Simulation summary

MACE-MPA-0 (machine-learned potential) gives Sr₂CoGe (R3m) a B0 of 30 GPa.